{"compound": "ThCuSb₂", "space_group": "No. 129", "system": "(112) face", "method": "r2SCAN", "adsorption energy of the undissociated NH₃ molecule with the r²SCAN meta-GGA [eV]": -1.25}
{"compound": "LaNiAl₂", "space_group": "No. 63", "system": "(010) face", "method": "r2SCAN", "adsorption energy of the undissociated NH₃ molecule with the r²SCAN meta-GGA [eV]": -0.84}